According to r2SCAN on HSE06 geometries, a Mo_{Al} center in wurtzite AlN (charge 0, spin 1/2, about Cs symmetry, nucleus: Al with 4 N at 1.88 to 1.89 Å, 3.13 Å from the atom with the most spin, mean of 2 alike) (remark: the ground state is unsure) has an aluminum-27 nuclear quadrupole coupling eQV_zz/h of -2.09 MHz and a N↑ − N↓ in the atom's Voronoi cell of 0.002 electrons.

At the r2SCAN on HSE06 geometries level, a nearest-neighbor Al_{Y}–Si_{Y} pair in cubic Y2O3 (charge 0, spin 1/2, on the Y site with 6 O at a mean 2.28 Å and the Y site with 6 O at a mean 2.28 Å, about C1 symmetry, nucleus: Al with 5 O at 1.84 to 2.08 Å, part of the defect, 5.55 Å from the atom with the most spin) (remark: this charge is never the stable one; the sign means little, as η is near 1) shows an aluminum-27 nuclear quadrupole coupling eQV_zz/h of -8.50 MHz.

At the r2SCAN on HSE06 geometries level, a nearest-neighbor N_{O}–Va_{Al} pair in theta-Al2O3 (charge -3, spin 1/2, on the Al site with 4 O at a mean 1.77 Å and the O site with 3 Al at a mean 1.83 Å, about Cs symmetry, nucleus: Al with 4 O at 1.76 to 1.83 Å, 2.47 Å from the atom with the most spin, mean of 2 alike) shows an aluminum-27 nuclear quadrupole coupling eQV_zz/h of -9.25 MHz and a N↑ − N↓ in the atom's Voronoi cell of -0.005 electrons.

At the HSE06 level, a nearest-neighbor Al_{B}–Si_{B} pair in h-BN (space group P63/mmc) (at the measured lattice, charge 0, spin 1/2, about C1 symmetry, nucleus: Al with 4 N at 1.75 to 2.07 Å, part of the defect, 2.78 Å from the atom with the most spin) shows an aluminum-27 nuclear quadrupole coupling eQV_zz/h of 18.2 MHz, a nuclear quadrupole coupling asymmetry η of 0.10, a N↑ − N↓ in the atom's Voronoi cell of 0.002 electrons and a d-orbital spin population in the atom's PAW sphere of 0.001 electrons.

According to r2SCAN on HSE06 geometries, a nearest-neighbor Al_{Si}–Al_{Si} pair in HfSiO4 (space group I41/amd) (charge -1, spin 1/2, about Cs symmetry, nucleus: Al with 4 O at 1.72 to 1.73 Å, part of the defect, 3.29 Å from the atom with the most spin) (remark: this charge is never the stable one) has an aluminum-27 nuclear quadrupole coupling eQV_zz/h of -9.24 MHz and a N↑ − N↓ in the atom's Voronoi cell of -0.002 electrons.

According to r2SCAN on HSE06 geometries, a nearest-neighbor Al_{Hf}–W_{Hf} pair in ordered Hf0.5Zr0.5O2 (space group Pc) (polar orthorhombic phase, Hf and Zr in alternate (001) planes, charge -1, spin 1, about C1 symmetry, nucleus: Al with 6 O at 1.89 to 2.13 Å, part of the defect, 3.72 Å from the atom with the most spin) has an aluminum-27 nuclear quadrupole coupling eQV_zz/h of 2.30 MHz and a N↑ − N↓ in the atom's Voronoi cell of 0.003 electrons.

At the DD-PBE0 on HSE06 geometries level, a nearest-neighbor Al_{Si}–P_{Si} pair in zircon (ZrSiO4) (charge +1, spin 1/2, about Cs symmetry, nucleus: Al with 4 O at 1.71 to 1.81 Å, part of the defect, 1.81 Å from the atom with the most spin) (remark: the sign means little, as η is near 1) shows an aluminum-27 nuclear quadrupole coupling eQV_zz/h of -12.9 MHz.

At the HSE06 level, a nearest-neighbor Al_{Hf}–Si_{Hf} pair in baddeleyite-type HfO2 (charge 0, spin 1/2, about C1 symmetry, nucleus: Al with 6 O at 1.86 to 2.01 Å, part of the defect, 4.95 Å from the atom with the most spin) (remark: a lower, rearranged state exists) shows an aluminum-27 nuclear quadrupole coupling eQV_zz/h of 5.92 MHz, a nuclear quadrupole coupling asymmetry η of 0.49 and a N↑ − N↓ in the atom's Voronoi cell of 0.000 electrons.